Computed values

Within HSE06, BaAu2SiTe3Se (P1) (+1.6% uniaxial strain along [100], other dimensions held) is found to have an average nearest-neighbor distance of 2.579 angstrom, a shortest bond length from Te to its first coordination sphere of 2.529 angstrom and a maximum first-shell bond length around tellurium of 2.609 angstrom.
MgPb2SSe2 (Cmc21) (on the lattice of MgHg2SSe2) was studied in r²SCAN, where its average nearest-neighbor distance equals 2.548 angstrom and its mean Pb-site bond distance (CN = 4) equals 2.891 angstrom.
LiVO2 (P63/mmc) (on the lattice of LiNbO2) was studied in r²SCAN, where its average nearest-neighbor distance equals 2.095 angstrom and its mean V-site bond distance (CN = 6) equals 2.067 angstrom.
Within r2SCAN+rVV10, Sn2SSe3 (P-3m1) (on the lattice of Pt2SSe3) is found to have an average nearest-neighbor distance of 2.596 angstrom and a mean Sn-site bond distance (CN = 6) of 2.611 angstrom.
Within r²SCAN, La2Ir2Zn (Immm) (on the lattice of La2Ni2Zn) is found to have an average nearest-neighbor distance of 2.720 angstrom and a mean Ir-site bond distance (CN = 10) of 2.877 angstrom.
Within r²SCAN, Ba2OTe (P4/nmm) (+4.5% shear strain between [001] and [100]) is found to have an average nearest-neighbor distance of 2.785 angstrom, a shortest bond length from O to its first coordination sphere of 2.444 angstrom and a maximum first-shell bond length around oxygen of 2.728 angstrom.
black P (+3% shear strain between [100] and [001]) was studied in r2SCAN+D3(BJ), where its average nearest-neighbor distance equals 2.201 angstrom, its shortest bond length from P to its first coordination sphere equals 2.201 angstrom and its maximum first-shell bond length around phosphorus equals 2.246 angstrom.
Within PBEsol, MgPtSi (P4/nmm) (on the lattice of MgNiSi) is found to have an average nearest-neighbor distance of 2.461 angstrom and a mean Pt-site bond distance (CN = 4) of 2.456 angstrom.
Within HSE06, MoHgInF6 (P312) is found to have an average nearest-neighbor distance of 2.151 angstrom and a lattice constant a of 6.978 angstrom.
Within HSE06, Rb2TeO3 (P321) (+1.5% biaxial strain in the (0001) plane, other dimensions held) is found to have an average nearest-neighbor distance of 2.233 angstrom, a shortest bond length from Rb to its first coordination sphere of 2.885 angstrom and a maximum first-shell bond length around rubidium of 3.220 angstrom.
antiperovskite Mg3NSb (on the lattice of Mg3NBi) was studied in r²SCAN, where its average nearest-neighbor distance equals 2.380 angstrom and its mean Sb-site bond distance (CN = 12) equals 3.108 angstrom.
SrWO4 (I41/a) (on the lattice of BaWO4) was studied in r²SCAN, where its average nearest-neighbor distance equals 1.952 angstrom and its mean Sr-site bond distance (CN = 8) equals 2.760 angstrom.